Computed values

We ran r2SCAN+rVV10//rev-vdW-DF2 on the reaction Ru(C2H5)Cp(CO)2* → Ru(CH3CH)Cp(CO)2* + H* on Ru(0001) (remark: this method puts whole depositions too far uphill) and found that its reaction energy at infinite separation of the adsorbed species is -0.84 eV.